Relaxed structures from a DFT study of interstitial H near the interface of SiO2 on 4H-SiC(1-100)

They can include metastable forms and reference structures, such as a clean host or a free molecule. Learned potentials proposed many of the starting structures, and made any amorphous part.

A periodic cell (C80H5O69Si112, net moment 1 μB), relaxed in r2SCAN:
266
Lattice="12.3112 0 0 0 10.0772 0 -0.1149 0.7693 25.09" pbc="T T T"
Si 7.584 5.203 0.171
Si 4.494 5.287 0.192
C 10.61 6.998 0.201
C 1.417 7.181 0.201
C 4.55 7.19 0.208
H 2.999 10.027 0.171
Si 10.686 5.098 0.272
Si 1.44 5.289 0.281
C 7.61 7.084 0.326
C 6.042 4.577 1.05
Si 6.056 2.695 1.134
Si 12.247 2.657 1.141
Si 2.987 2.789 1.108
C 9.108 4.552 1.121
C 12.247 4.551 1.141
Si 2.996 7.768 1.135
Si 12.21 7.788 1.131
Si 9.136 2.701 1.215
C 2.985 4.681 1.182
Si 6.075 7.764 1.159
Si 9.085 7.785 1.198
C 2.992 9.636 1.198
C 12.177 9.649 1.172
C 6.117 9.652 1.193
C 9.155 9.657 1.184
Si 1.45 0.203 2.034
Si 4.542 0.211 2.033
C 1.479 2.096 2.017
C 4.506 2.108 2.003
Si 7.616 0.199 2.101
Si 10.678 0.198 2.098
C 7.594 2.092 2.071
C 10.699 2.09 2.064
Si 6.065 5.22 2.882
Si 9.142 5.216 2.905
Si 12.23 5.207 2.921
Si 2.996 5.255 2.943
C 2.993 7.144 2.922
C 6.071 7.119 2.928
C 9.163 7.116 2.935
C 12.212 7.11 2.889
Si 1.466 2.714 3.808
Si 4.525 2.715 3.796
Si 7.612 2.712 3.831
Si 10.7 2.711 3.83
C 1.458 4.605 3.829
C 4.537 4.603 3.805
C 7.607 4.601 3.8
C 10.687 4.599 3.808
Si 7.608 7.744 3.83
Si 10.697 7.743 3.832
Si 1.454 7.755 3.809
Si 4.536 7.758 3.817
C 1.449 9.642 3.813
C 4.544 9.647 3.815
C 7.629 9.63 3.855
C 10.695 9.629 3.852
Si 2.998 0.191 4.703
Si 6.079 0.193 4.715
Si 9.165 0.189 4.742
Si 12.237 0.192 4.726
C 2.996 2.087 4.697
C 6.07 2.087 4.691
C 9.162 2.086 4.718
C 12.239 2.088 4.708
Si 1.462 5.23 5.61
Si 4.547 5.23 5.586
Si 7.625 5.229 5.588
Si 10.702 5.229 5.593
C 1.463 7.126 5.595
C 4.548 7.127 5.593
C 7.637 7.121 5.598
C 10.71 7.121 5.602
Si 3.002 2.709 6.474
Si 6.087 2.708 6.462
Si 9.175 2.71 6.496
Si 12.24 2.711 6.487
C 3.011 4.6 6.492
C 6.084 4.596 6.464
C 9.172 4.599 6.481
C 12.232 4.6 6.496
Si 3.012 7.746 6.49
Si 6.094 7.749 6.482
Si 9.176 7.748 6.498
Si 12.242 7.747 6.504
C 3.005 9.635 6.482
C 6.095 9.636 6.485
C 9.181 9.636 6.509
C 12.245 9.635 6.499
C 4.55 2.082 7.329
C 1.459 2.084 7.363
C 7.63 2.083 7.354
C 10.717 2.092 7.401
Si 1.47 10.267 7.384
Si 4.552 10.263 7.361
Si 7.639 10.267 7.379
Si 10.72 10.271 7.407
Si 6.095 5.226 8.237
C 6.118 7.119 8.248
Si 3.023 5.225 8.285
Si 9.184 5.231 8.267
Si 12.235 5.229 8.285
C 3.029 7.12 8.274
C 9.188 7.124 8.271
C 12.248 7.122 8.288
Si 1.46 2.701 9.138
Si 4.564 2.706 9.087
Si 7.638 2.709 9.126
C 7.631 4.597 9.097
C 4.57 9.618 9.127
C 7.658 9.635 9.15
Si 10.728 2.715 9.195
C 1.463 4.591 9.154
C 4.581 4.596 9.168
C 10.705 4.607 9.212
Si 1.487 7.746 9.163
Si 4.595 7.734 9.15
Si 7.652 7.75 9.158
Si 10.71 7.751 9.192
C 1.476 9.632 9.163
C 10.738 9.64 9.186
C 3.025 2.05 9.922
C 6.085 2.071 9.959
C 9.173 2.079 10.023
Si 3.036 10.229 10.02
Si 6.107 10.264 10.002
C -0.037 2.101 10.123
Si -0.039 10.274 10.105
Si 9.198 10.274 10.059
Si 7.633 5.235 10.847
Si 1.468 5.237 10.927
C 1.503 7.128 10.938
C 4.649 7.113 10.937
C 7.668 7.133 10.94
Si 4.632 5.219 10.988
Si 10.708 5.257 11.024
C 10.702 7.152 10.997
Si 3.019 2.698 11.626
Si 6.054 2.676 11.715
Si 9.197 2.682 11.798
C 3.018 4.589 11.751
C 9.112 4.558 11.768
Si 3.096 7.699 11.786
Si -0.041 7.768 11.821
Si 6.164 7.8 11.844
C 3.064 9.569 11.8
C 6.128 9.673 11.767
C 9.215 9.694 11.849
C 6.196 4.55 11.86
C 12.254 4.65 11.937
Si 9.167 7.817 11.88
C -0.019 9.629 11.905
Si -0.026 2.754 11.951
C 4.505 2.088 12.585
C 7.591 2.112 12.631
C 1.606 2.043 12.682
C 10.718 2.087 12.729
Si 1.577 10.21 12.735
Si 4.584 10.276 12.659
Si 7.639 10.323 12.684
Si 10.762 10.291 12.815
O 8.698 4.939 13.138
O 3.264 6.935 13.245
O 12.232 7.11 13.321
Si 7.157 4.447 13.525
Si 2.986 5.338 13.464
O 6.385 7.493 13.47
O 8.976 7.555 13.507
Si 0.075 5.513 13.625
H 10.641 2.48 13.753
O 7.298 2.833 13.882
O 2.135 2.527 13.973
Si 3.784 2.777 14.13
H 4.627 9.819 14.062
O 1.558 5.245 14.201
O 7.609 9.711 14.197
O 4.021 4.408 14.312
O 1.809 9.686 14.256
Si 7.664 8.08 14.35
O 10.874 9.833 14.385
O 11.376 5.107 14.809
O 6.696 5.133 14.869
O 4.287 2.073 15.465
Si 1.859 8.985 15.726
O 2.868 7.709 15.873
O 7.702 7.795 15.938
Si 11.259 9.377 15.904
O 0.323 8.519 15.975
O 11.104 3.056 16.375
Si 11.387 4.654 16.364
Si 6.196 5.168 16.404
O 5.188 6.431 16.453
O 10.059 8.546 16.552
O 2.371 10.09 16.806
O 11.518 0.571 16.858
Si 4.278 2.841 16.895
Si 4.132 7.549 16.911
O 5.558 3.792 16.956
O 3.019 3.852 16.991
O 0.515 4.897 17.105
O 10.202 5.391 17.147
O 4.742 9.074 17.064
Si 8.609 8.308 17.227
O 7.523 5.231 17.273
Si 11.766 2.025 17.433
O 1.019 2.385 17.637
Si 1.617 3.89 17.768
Si 3.704 10.159 17.756
O 4.25 1.603 17.931
O 7.993 9.647 17.925
Si 8.874 5.508 18.064
O 3.595 7.134 18.379
O 8.76 7.122 18.355
O 11.127 2.264 18.893
O 8.96 4.386 19.239
O 3.397 9.613 19.244
O 1.957 4.274 19.297
Si 8.265 10.185 19.468
O 9.868 9.798 19.561
O 8.094 1.761 19.713
Si 3.76 8.081 19.709
O 0.02 8.377 19.965
Si 8.673 3.192 20.338
O 5.23 7.997 20.282
O 7.294 9.35 20.443
Si 11.418 2.234 20.489
Si 11.136 9.385 20.477
O 2.548 7.609 20.678
Si 1.345 4.409 20.782
O 11.81 0.72 20.925
O 0.623 5.861 20.876
Si 0.97 7.447 20.938
O 0.274 3.221 20.987
O 10.031 2.758 21.123
O 6.956 6.469 21.203
Si 6.57 8.097 21.346
O 7.821 3.986 21.497
O 10.494 8.552 21.669
O 2.525 4.189 21.907
Si 7.859 5.498 22.123
O 9.375 6.173 22.187
Si 9.448 7.766 22.547
O 0.682 7.933 22.467
O 7.976 8.339 22.519
O 5.552 8.236 22.672
O 2.947 8.996 23.166
Si 2.752 4.525 23.465
Si 1.404 8.805 23.599
Si 4.492 8.895 23.636
O 7.408 5.463 23.711
O 0.724 10.301 23.675
O 4.087 5.437 23.772
O 4.941 10.479 23.75
O 7.609 0.834 23.893
O 10.45 0.854 23.868
O 1.443 5.418 23.875
H 10.641 5.4 23.971
O 10.201 8.176 24.014
H 7.482 8.252 24.387
Si 11.938 1.047 24.536
Si 6.133 1.095 24.573
Si 9.032 1.193 24.593
O 2.836 3.275 24.551
O 12.168 2.663 24.75
O 5.939 2.709 24.756
O 9.036 2.814 24.81

A periodic cell (C80H5O69Si112, net moment 1 μB), relaxed in r2SCAN:
266
Lattice="12.3112 0 0 0 10.0772 0 -0.1149 0.7693 25.09" pbc="T T T"
Si 7.611 5.196 0.2
Si 4.517 5.273 0.188
C 1.456 7.179 0.211
C 4.585 7.183 0.169
H 3.018 10.029 0.176
Si 10.718 5.14 0.349
Si 1.458 5.288 0.298
C 10.7 7.031 0.341
C 7.637 7.025 0.49
C 6.059 4.563 1.049
Si 6.081 2.685 1.143
Si 3.007 2.783 1.116
C 9.134 4.543 1.141
Si 3.023 7.758 1.12
Si 6.093 7.764 1.146
Si 9.16 2.703 1.234
Si 12.272 2.651 1.155
C 12.279 4.538 1.167
C 3.011 4.675 1.183
Si 9.173 7.76 1.176
Si 12.247 7.753 1.168
C 3.02 9.627 1.199
C 6.138 9.649 1.194
C 12.21 9.634 1.19
C 9.174 9.657 1.197
Si 1.476 0.192 2.041
Si 4.561 0.204 2.039
C 1.506 2.086 2.026
C 4.529 2.1 2.004
Si 7.644 0.19 2.11
Si 10.707 0.186 2.106
C 7.614 2.085 2.079
C 10.722 2.082 2.072
Si 3.021 5.25 2.948
Si 6.085 5.216 2.885
Si 9.161 5.219 2.92
Si 12.262 5.201 2.945
C 3.023 7.139 2.918
C 6.087 7.115 2.928
C 12.261 7.102 2.935
C 9.191 7.116 2.952
Si 1.491 2.707 3.815
Si 4.547 2.709 3.802
Si 7.631 2.709 3.837
Si 10.721 2.706 3.837
C 1.488 4.596 3.842
C 4.559 4.597 3.81
C 7.624 4.597 3.807
C 10.709 4.593 3.82
Si 1.486 7.747 3.823
Si 7.64 7.733 3.825
Si 10.727 7.734 3.839
Si 4.557 7.753 3.818
C 1.476 9.636 3.824
C 4.566 9.642 3.82
C 7.647 9.623 3.86
C 10.718 9.623 3.861
Si 3.021 0.186 4.708
Si 6.1 0.187 4.718
Si 9.184 0.182 4.743
Si 12.26 0.186 4.729
C 3.02 2.081 4.703
C 6.09 2.081 4.696
C 9.181 2.081 4.723
C 12.261 2.083 4.713
Si 1.485 5.226 5.618
Si 4.565 5.226 5.59
Si 7.64 5.227 5.592
Si 10.719 5.226 5.6
C 1.489 7.122 5.61
C 4.566 7.123 5.597
C 7.65 7.118 5.602
C 10.728 7.117 5.614
Si 3.021 2.706 6.477
Si 6.103 2.705 6.465
Si 9.19 2.707 6.497
Si 12.257 2.708 6.489
C 3.03 4.595 6.5
C 6.1 4.593 6.47
C 9.186 4.596 6.487
C 12.249 4.597 6.502
Si 3.032 7.742 6.497
Si 6.112 7.744 6.483
Si 9.19 7.744 6.499
Si 12.261 7.743 6.508
C 3.024 9.632 6.489
C 6.111 9.632 6.49
C 9.195 9.632 6.512
C 12.261 9.631 6.504
C 4.567 2.078 7.333
C 1.476 2.081 7.365
C 7.645 2.08 7.358
C 10.732 2.089 7.403
Si 1.486 10.264 7.384
Si 4.568 10.26 7.363
Si 7.653 10.263 7.38
Si 10.733 10.267 7.405
Si 6.106 5.224 8.24
Si 3.037 5.223 8.288
Si 9.194 5.229 8.268
Si 12.246 5.227 8.287
C 3.043 7.118 8.282
C 6.129 7.117 8.254
C 9.197 7.122 8.277
C 12.258 7.12 8.294
Si 1.47 2.699 9.135
Si 4.577 2.704 9.087
Si 7.649 2.707 9.127
C 7.641 4.595 9.102
C 4.581 9.616 9.131
Si 10.737 2.714 9.194
C 1.474 4.589 9.157
C 4.593 4.593 9.173
C 10.714 4.606 9.216
Si 1.498 7.744 9.163
Si 4.607 7.732 9.152
Si 7.661 7.748 9.161
Si 10.717 7.749 9.193
C 1.485 9.631 9.165
C 7.666 9.633 9.154
C 10.743 9.638 9.186
C 3.035 2.047 9.92
C 6.096 2.069 9.964
C 9.182 2.078 10.028
Si 3.045 10.227 10.017
Si 6.115 10.262 10.004
C -0.029 2.101 10.12
Si -0.036 10.274 10.097
Si 9.204 10.273 10.058
Si 7.639 5.234 10.85
Si 1.473 5.237 10.924
C 1.508 7.128 10.94
C 4.655 7.112 10.94
C 7.672 7.133 10.947
Si 4.638 5.219 10.988
Si 10.711 5.258 11.024
C 10.704 7.152 11.003
Si 3.024 2.699 11.617
Si 6.059 2.675 11.716
Si 9.201 2.684 11.8
C 3.024 4.588 11.75
C 9.116 4.56 11.775
Si 3.1 7.697 11.784
Si -0.037 7.77 11.816
Si 6.166 7.799 11.845
C 3.064 9.568 11.801
C 6.13 9.672 11.773
Si -0.024 2.757 11.942
C 6.2 4.548 11.864
C -0.053 4.653 11.936
Si 9.168 7.816 11.886
C -0.026 9.631 11.896
C 9.214 9.693 11.852
C 4.508 2.087 12.585
C 7.595 2.113 12.637
C 1.606 2.049 12.664
C 10.724 2.09 12.727
Si 1.564 10.221 12.704
Si 4.583 10.275 12.658
Si 7.64 10.325 12.687
Si 10.756 10.294 12.808
O 8.698 4.94 13.148
O 3.271 6.926 13.24
O 12.246 7.117 13.32
Si 7.157 4.445 13.524
Si 2.986 5.332 13.458
O 6.379 7.493 13.475
O 8.971 7.559 13.52
Si 0.08 5.519 13.617
H 10.651 2.482 13.752
O 7.302 2.833 13.89
O 2.128 2.521 13.963
Si 3.774 2.772 14.122
H 4.617 9.821 14.064
O 1.558 5.241 14.202
O 1.739 9.715 14.236
O 7.604 9.715 14.203
O 4.013 4.401 14.319
Si 7.654 8.084 14.352
O 10.835 9.841 14.386
O 11.371 5.131 14.803
O 6.682 5.126 14.872
O 4.252 2.065 15.467
Si 1.784 8.992 15.679
O 2.811 7.728 15.76
O 7.665 7.802 15.948
Si 11.207 9.397 15.906
O 0.259 8.514 15.968
O 11.097 3.064 16.346
Si 11.361 4.665 16.349
Si 6.144 5.163 16.39
O 5.118 6.417 16.433
O 9.988 8.621 16.594
Si 4.038 7.536 16.819
O 2.304 10.087 16.77
O 11.511 0.586 16.856
Si 4.232 2.836 16.891
O 5.516 3.785 16.957
O 2.98 3.853 17.003
O 4.665 9.046 17.048
O 0.474 4.913 17.122
O 10.146 5.378 17.117
O 7.448 5.257 17.292
Si 8.546 8.311 17.251
Si 11.738 2.044 17.426
O 0.984 2.405 17.679
Si 3.633 10.154 17.712
Si 1.581 3.913 17.788
O 4.196 1.585 17.921
Si 8.827 5.496 18.045
O 7.855 9.598 18.004
O 3.366 7.112 18.237
O 8.731 7.11 18.361
O 11.057 2.296 18.867
O 8.909 4.348 19.201
O 3.295 9.592 19.197
O 1.93 4.317 19.311
O 9.793 9.813 19.54
Si 8.19 10.166 19.519
Si 3.56 8.028 19.563
O 8.005 1.737 19.807
O 5.09 7.85 20.026
O 12.193 8.315 19.985
Si 8.635 3.206 20.353
Si 11.383 2.241 20.456
Si 11.06 9.402 20.468
O 2.442 7.563 20.612
O 7.263 9.278 20.564
O 11.793 0.722 20.844
Si 1.311 4.404 20.801
O 0.541 5.831 20.92
O 0.252 3.202 20.964
Si 0.87 7.418 20.951
O 9.999 2.754 21.113
Si 6.286 8.044 21.098
O 7.009 6.594 21.232
O 7.846 4.094 21.496
O 10.338 8.725 21.699
O 2.499 4.186 21.913
Si 7.895 5.593 22.161
O 9.382 6.3 22.25
O 0.664 7.956 22.456
O 5.488 8.299 22.494
Si 9.641 7.823 22.78
O 8.145 8.361 23.096
O 2.944 8.98 23.14
H 7.961 9.303 23.25
Si 2.75 4.521 23.476
Si 1.397 8.796 23.614
Si 4.488 8.888 23.605
O 7.402 5.507 23.716
O 0.747 10.306 23.674
O 4.996 10.452 23.727
O 4.095 5.43 23.76
O 7.648 0.813 23.888
O 10.466 0.851 23.884
O 1.45 5.421 23.884
H 10.66 5.465 24.038
O 10.657 8.104 24.019
Si 11.963 1.03 24.561
Si 6.152 1.084 24.59
Si 9.07 1.207 24.635
O 2.85 3.269 24.554
O 5.974 2.696 24.754
O 12.185 2.651 24.764
O 9.037 2.823 24.818

A periodic cell (C80H5O69Si112, charge -1), relaxed in r2SCAN:
266
Lattice="12.3112 0 0 0 10.0772 0 -0.1149 0.7693 25.09" pbc="T T T"
Si 7.584 5.204 0.178
Si 4.495 5.286 0.2
C 1.433 7.181 0.204
C 4.55 7.187 0.213
H 3 10.021 0.177
Si 10.684 5.152 0.305
Si 1.437 5.291 0.286
C 10.612 7.042 0.276
C 7.6 7.079 0.329
Si 6.057 2.69 1.14
Si 12.244 2.659 1.142
Si 2.985 2.785 1.114
C 9.107 4.55 1.127
C 12.246 4.549 1.148
C 6.04 4.571 1.056
Si 2.995 7.76 1.128
Si 12.193 7.759 1.101
Si 9.136 2.703 1.216
C 2.984 4.676 1.185
Si 9.115 7.747 1.17
Si 6.081 7.754 1.153
C 2.993 9.63 1.204
C 6.115 9.646 1.198
C 9.149 9.648 1.189
C 12.182 9.64 1.175
Si 1.445 0.194 2.029
Si 4.542 0.203 2.032
C 1.478 2.091 2.02
C 4.505 2.102 2.008
Si 7.622 0.188 2.098
Si 10.677 0.185 2.089
C 7.593 2.086 2.075
C 10.698 2.084 2.066
Si 6.064 5.216 2.884
Si 9.136 5.217 2.907
Si 12.231 5.205 2.923
Si 2.994 5.251 2.945
C 2.993 7.139 2.925
C 6.068 7.113 2.932
C 9.149 7.113 2.946
C 12.217 7.106 2.894
Si 1.465 2.708 3.806
Si 4.524 2.709 3.797
Si 7.61 2.707 3.829
Si 10.698 2.705 3.826
C 1.458 4.598 3.835
C 4.535 4.597 3.81
C 7.604 4.594 3.807
C 10.685 4.593 3.812
Si 1.448 7.747 3.801
Si 7.613 7.733 3.826
Si 10.693 7.732 3.817
Si 4.536 7.75 3.813
C 1.449 9.636 3.816
C 4.542 9.641 3.82
C 7.626 9.623 3.86
C 10.693 9.622 3.852
Si 2.996 0.184 4.7
Si 6.079 0.185 4.712
Si 9.164 0.181 4.735
Si 12.235 0.184 4.719
C 2.994 2.08 4.701
C 6.068 2.08 4.694
C 9.161 2.079 4.72
C 12.238 2.082 4.71
Si 1.462 5.226 5.608
Si 4.546 5.225 5.586
Si 7.622 5.225 5.587
Si 10.7 5.224 5.589
C 1.463 7.121 5.598
C 4.546 7.122 5.597
C 7.63 7.116 5.606
C 10.708 7.116 5.602
Si 3 2.704 6.471
Si 6.085 2.702 6.46
Si 9.174 2.704 6.491
Si 12.238 2.706 6.483
C 3.01 4.594 6.497
C 6.082 4.59 6.468
C 9.17 4.593 6.484
C 12.23 4.595 6.499
Si 3.01 7.74 6.487
Si 6.093 7.742 6.481
Si 9.174 7.741 6.492
Si 12.24 7.741 6.498
C 3.003 9.63 6.485
C 6.093 9.63 6.489
C 9.18 9.63 6.51
C 12.243 9.629 6.5
C 4.548 2.076 7.331
C 1.457 2.078 7.365
C 7.628 2.077 7.355
C 10.716 2.086 7.402
Si 1.468 10.261 7.38
Si 4.55 10.257 7.358
Si 7.638 10.26 7.375
Si 10.718 10.264 7.402
Si 6.093 5.221 8.236
Si 3.022 5.22 8.284
Si 9.182 5.225 8.263
Si 12.234 5.223 8.281
C 3.028 7.115 8.278
C 6.115 7.114 8.253
C 9.187 7.119 8.273
C 12.246 7.117 8.289
Si 1.458 2.695 9.135
Si 4.563 2.701 9.085
Si 7.637 2.703 9.123
C 7.629 4.591 9.099
C 4.568 9.613 9.129
Si 10.727 2.709 9.192
C 1.461 4.585 9.156
C 4.58 4.59 9.171
C 10.704 4.601 9.214
Si 1.485 7.74 9.161
Si 4.593 7.728 9.15
Si 7.651 7.744 9.156
Si 10.709 7.745 9.189
C 1.475 9.627 9.164
C 7.657 9.63 9.151
C 10.736 9.635 9.187
C 3.023 2.045 9.923
C 6.084 2.066 9.96
C 9.171 2.073 10.024
Si 3.034 10.224 10.018
Si 6.106 10.259 10
C -0.039 2.095 10.125
Si -0.04 10.268 10.102
Si 9.196 10.268 10.056
Si 7.632 5.23 10.846
Si 1.466 5.232 10.925
C 1.502 7.123 10.94
C 4.648 7.108 10.941
C 7.667 7.128 10.942
Si 4.63 5.214 10.987
Si 10.707 5.252 11.021
C 10.701 7.146 10.999
Si 3.017 2.693 11.624
Si 6.053 2.672 11.713
Si 9.196 2.677 11.795
C 3.016 4.585 11.753
C 9.112 4.553 11.768
Si 3.094 7.695 11.787
Si -0.042 7.762 11.821
Si 6.163 7.795 11.844
C 3.063 9.565 11.802
C 6.127 9.669 11.768
C 9.214 9.689 11.849
Si -0.027 2.748 11.949
C 6.196 4.545 11.862
C 12.253 4.645 11.938
Si 9.166 7.811 11.879
C -0.019 9.624 11.906
C 4.505 2.084 12.585
C 7.59 2.108 12.63
C 1.605 2.038 12.682
C 10.717 2.083 12.728
Si 1.576 10.205 12.735
Si 4.583 10.271 12.658
Si 7.639 10.319 12.682
Si 10.761 10.286 12.812
O 8.699 4.933 13.14
O 3.26 6.931 13.248
O 12.232 7.105 13.322
Si 7.158 4.441 13.524
Si 2.984 5.334 13.462
O 6.385 7.49 13.472
O 8.976 7.552 13.509
Si 0.074 5.508 13.624
H 10.64 2.475 13.752
O 7.3 2.827 13.884
O 2.134 2.523 13.975
Si 3.783 2.775 14.128
H 4.626 9.818 14.062
O 1.556 5.24 14.202
O 7.609 9.709 14.196
O 4.02 4.405 14.311
O 1.809 9.685 14.259
Si 7.664 8.078 14.351
O 10.875 9.831 14.384
O 11.378 5.103 14.812
O 6.702 5.126 14.872
O 4.287 2.075 15.465
Si 1.859 8.985 15.73
O 2.867 7.709 15.879
O 7.703 7.796 15.939
Si 11.259 9.378 15.904
O 0.323 8.519 15.977
O 11.1 3.057 16.381
Si 11.384 4.654 16.369
Si 6.197 5.173 16.405
O 5.19 6.436 16.44
O 10.058 8.549 16.549
O 2.371 10.091 16.809
O 11.522 0.576 16.851
Si 4.274 2.846 16.894
Si 4.138 7.553 16.912
O 5.554 3.798 16.956
O 3.015 3.857 16.988
O 0.511 4.898 17.113
O 10.196 5.395 17.142
O 4.744 9.082 17.052
Si 8.608 8.314 17.23
O 7.519 5.236 17.28
Si 11.768 2.026 17.439
O 1.023 2.386 17.629
Si 1.615 3.891 17.774
Si 3.708 10.161 17.758
O 4.247 1.608 17.929
O 7.989 9.652 17.92
Si 8.873 5.513 18.071
O 3.618 7.137 18.383
O 8.763 7.127 18.354
O 11.139 2.267 18.898
O 8.965 4.388 19.239
O 3.411 9.613 19.243
O 1.962 4.269 19.301
O 9.889 9.825 19.518
Si 8.278 10.19 19.468
O 8.102 1.769 19.708
Si 3.785 8.082 19.72
O 0.032 8.388 19.956
Si 8.674 3.198 20.347
O 5.258 8.009 20.279
O 7.32 9.355 20.446
Si 11.421 2.229 20.499
Si 11.125 9.377 20.471
O 2.559 7.61 20.67
Si 1.347 4.412 20.79
O 11.8 0.714 20.933
O 0.634 5.868 20.866
Si 0.978 7.458 20.936
O 0.28 3.219 20.986
O 10.036 2.765 21.124
O 6.956 6.46 21.203
Si 6.606 8.097 21.371
O 7.823 3.989 21.5
O 10.44 8.518 21.601
O 2.526 4.19 21.912
Si 7.863 5.503 22.139
O 9.371 6.168 22.215
O 0.688 7.945 22.457
O 7.967 8.315 22.529
Si 9.463 7.768 22.604
O 5.544 8.234 22.667
O 2.948 8.996 23.165
Si 2.751 4.525 23.476
Si 1.404 8.802 23.609
Si 4.492 8.888 23.642
O 7.389 5.45 23.719
O 0.729 10.303 23.678
O 4.086 5.435 23.778
O 4.944 10.474 23.754
O 7.609 0.832 23.896
O 10.45 0.86 23.87
O 1.44 5.413 23.879
H 10.646 5.455 24.004
O 10.283 8.157 23.979
H 7.483 8.24 24.388
Si 11.938 1.039 24.545
Si 6.135 1.087 24.581
Si 9.033 1.184 24.605
O 2.837 3.27 24.555
O 5.935 2.702 24.762
O 12.17 2.659 24.754
O 9.031 2.808 24.814
